Within r²SCAN, CaBaZr₂O₆ (Amm2, #38) is found to have a calculated density of 5.290 g/cm3, a mean NN distance of 2.157 Å, an a-axis lattice constant of 4.143 Å, a lattice parameter b of 8.188 Å, a lattice constant c of 8.437 Å and an average distance from Zr to its 6 nearest neighbors of 2.105 Å. Within PBEsol, Na₂SnO₃ (C2/c, #15) is found to have a calculated density of 4.851 g/cm3, a mean NN distance of 2.178 Å, an a-axis lattice constant of 5.546 Å, a lattice parameter b of 9.614 Å, a lattice constant c of 11.09 Å and a cell angle beta (conventional cell) of 99.80 deg. Within PBE, HfV2TiO8 (Cmm2) is found to have a calculated density of 5.728 g/cm3, a mean NN distance of 1.902 Å, an a-axis lattice constant of 6.545 Å, a lattice parameter b of 6.668 Å, a lattice constant c of 6.062 Å and an average distance from V to its 6 nearest neighbors of 1.961 Å. Ga3Al2PSb2As2 (Cm) was studied in PBE, where its calculated density equals 4.487 g/cm3, its mean NN distance equals 2.494 Å, its a-axis lattice constant equals 21.59 Å, its lattice parameter b equals 4.162 Å, its lattice constant c equals 5.881 Å and its cell angle beta (conventional cell) equals 105.7 deg. SrBiSbO₆ (P312, #149) was studied in PBEsol, where its calculated density equals 6.231 g/cm3, its mean NN distance equals 2.080 Å, its a-axis lattice constant equals 5.439 Å, its lattice constant c equals 5.351 Å, its average distance from Sb to its 6 nearest neighbors equals 2.009 Å and its average distance from Bi to its 6 nearest neighbors equals 2.115 Å. Within PBE, Sc₃GaAl₄N₈ (R3̄m, #166) is found to have a calculated density of 4.501 g/cm3, a mean NN distance of 2.103 Å, an a-axis lattice constant of 6.049 Å, a lattice constant c of 14.83 Å, an average distance from Sc to its 6 nearest neighbors of 2.204 Å and an average distance from Ga to its 6 nearest neighbors of 2.179 Å. Within PBE, K₂La₂ZrSn₃O₁₂ (I4mm, #107) is found to have a calculated density of 5.917 g/cm3, a mean NN distance of 2.210 Å, an a-axis lattice constant of 5.813 Å, a lattice constant c of 16.53 Å, an average distance from Sn to its 6 nearest neighbors of 2.070 Å and an average distance from Zr to its 6 nearest neighbors of 2.083 Å. InAlPSb (Pmm2) was studied in PBE, where its calculated density equals 4.430 g/cm3, its mean NN distance equals 2.550 Å, its a-axis lattice constant equals 4.247 Å, its lattice parameter b equals 13.15 Å, its lattice constant c equals 5.930 Å and its average distance from Sb to its 4 nearest neighbors equals 2.780 Å. ScBS3 (R-3c) was studied in PBE, where its calculated density equals 2.593 g/cm3, its mean NN distance equals 1.979 Å, its a-axis lattice constant equals 5.975 Å, its lattice constant c equals 18.88 Å and its average S nearest-neighbor distance equals 1.821 Å. Mo₂SeS₃ (Cm, #8) was studied in PBE+D3(BJ), where its calculated density equals 5.681 g/cm3, its mean NN distance equals 2.419 Å, its a-axis lattice constant equals 11.02 Å, its lattice parameter b equals 6.364 Å, its lattice constant c equals 7.103 Å and its cell angle beta (conventional cell) equals 120.5 deg. Within PBE, Ni₅Pt₃GeSi₇ (Pm, #6) is found to have a calculated density of 8.726 g/cm3, a mean NN distance of 2.349 Å, an a-axis lattice constant of 5.358 Å, a lattice parameter b of 3.477 Å, a lattice constant c of 11.73 Å and a cell angle beta (conventional cell) of 90.07 deg. Si4Sn3Ge (P-43m) was studied in r²SCAN, where its calculated density equals 4.378 g/cm3, its mean NN distance equals 2.505 Å, its a-axis lattice constant equals 5.899 Å, its average distance from Sn to its 4 nearest neighbors equals 2.589 Å and its average distance from Ge to its 4 nearest neighbors equals 2.455 Å.